Calculated properties

At the r2SCAN meta-GGA level, a (102)-oriented BiSr2BaBr3 surface [P4/mmm, tetragonal] shows an E_surf of 0.36 J/m².
According to r2SCAN meta-GGA, VS [Cmcm, orthorhombic] has a net magnetization of 0.00 μB/atom.
At the r2SCAN meta-GGA level, Zr4Sc21KAs20Te10 [C2/m, monoclinic] shows a theoretical VBM–CBM gap of 0.00 eV.
According to DFT-LDA, AgBi2Te4 [R-3m] has a bulk modulus of 55 GPa.
According to r2SCAN meta-GGA, Mg4TeSe2S [Pmm2, orthorhombic] has an optical dielectric constant calculated with r2SCAN of 4.40.
According to the RPA on the bulk modulus (on r²SCAN's orbitals), NiAs-type TiSb has a bulk modulus K calculated within the RPA of 95 GPa.
At the r2SCAN meta-GGA level, Sn5O6 [P-1, triclinic] shows a bulk modulus of 29 GPa.
According to r2SCAN meta-GGA, Cu2SbTe2 [Pnma, orthorhombic] has a net magnetization of 0.00 μB/atom.
According to r²SCAN+rVV10, a (2-1-12)-oriented CdAs2O6 surface [P-31m, trigonal] has an E_surf of 1.21 J/m².
At the DFT (PBEsol) level, HfSi [Cmcm] shows an enthalpy of formation of -0.90 eV per atom. In experiments on HfSi (Pnma), the formation enthalpy is -142 kJ/mol, or -0.737 eV/atom (298 K).
At the r2SCAN meta-GGA level, Hf3Sc6Ag2Sr6Ba6Li4O24Te6 [Immm, orthorhombic] shows a modulus of rigidity of 58 GPa and a Young's modulus (Y) of 143 GPa.
According to r2SCAN meta-GGA, a (113)-oriented ZnBeGe2As4 surface [P-42c, tetragonal] has an E_surf of 0.91 J/m².
At the r2SCAN meta-GGA level, a (110)-oriented Ga4Fe surface [P4/mmm, tetragonal] shows a vacuum work function of 4.08 eV.
According to r2SCAN meta-GGA, RbCsTeCl2F4 [P-1, triclinic] has a modulus of rigidity of 5 GPa and a Young's modulus (Y) of 12 GPa.
At the r2SCAN meta-GGA level, the (101) surface of V6TcRh [I4/mmm] shows an E_surf of 3.24 J/m².
At the an independent-particle absorption spectrum (r²SCAN, shifted to HSE06's gap) level, Ru3Sr5H16 [R3m, rhombohedral] (gap: HSE06, wavelength: 589, thickness: 500) shows a theoretical optical absorption edge minus bandgap of 0.35 eV, an optical constant n at 589 nm of 2.13 and an optical anisotropy Δn (589 nm) of 0.000.
At the r2SCAN meta-GGA level, Mo2BC [Cmcm, orthorhombic] shows a net magnetization of 0.00 μB/atom.
At the r2SCAN meta-GGA level, Li2PbO3 [C2/c] shows a modulus of rigidity of 53 GPa and a Young's modulus (Y) of 132 GPa.
At the r2SCAN meta-GGA level, AlHfRu2 [Fm-3m, cubic] shows an average volume per atom of 15.1 Å³/atom.
According to r²SCAN+rVV10, La2BaO4 [P63mc, hexagonal] has a net magnetization of 0.00 μB/atom.
According to r2SCAN meta-GGA, Sr6YAl(BO3)6 [R-3] has a modulus of rigidity of 50 GPa and a Young's modulus (Y) of 128 GPa.
According to HSE06 hybrid DFT, ThNa2N2 [P-3m1, trigonal] has a theoretical min. direct gap of 3.17 eV and a theoretical band gap including spin-orbit coupling of 2.71 eV.
According to r²SCAN+rVV10, Li2MoTe2 [R-3c] has an enthalpy of formation of -0.71 eV per atom.
According to r2SCAN meta-GGA, Ti6Mg22O27 [R-3m, rhombohedral] has a maximum local magnetic moment of 0.92 μB and a magnetization of 0.00 T.
According to r2SCAN meta-GGA, a (302)-oriented Zr11YN16 surface [Pm, monoclinic] has an E_surf of 1.70 J/m².
According to r2SCAN meta-GGA, a (011)-oriented Cd2HgK2Te4 surface [Ibam, orthorhombic] has an E_surf of 0.19 J/m².
At the r2SCAN meta-GGA level, Sc8Rb3S12 [C2/m, monoclinic] shows an average volume per atom of 21.6 Å³/atom.
At the HSE06 hybrid DFT level, Ti15AlO32 [I-4m2, tetragonal] shows an average volume per atom of 11.2 Å³/atom.
According to r2SCAN meta-GGA, a (01-1)-oriented In7AgY8O24 surface [P-1, triclinic] has an E_surf of 1.14 J/m².
According to r2SCAN meta-GGA, a neutral N vacancy in KB3CN2 [Cmcm] (N-rich) has an energy of formation of 6.91 eV.
At the r2SCAN meta-GGA level, In2Pb3Te3I2 [Cmcm, orthorhombic] shows an enthalpy of formation of -0.45 eV per atom.
At the r²SCAN+rVV10 level, CuMoO4 [P21/m] shows a modulus of rigidity of 33 GPa and a Young's modulus (Y) of 82 GPa.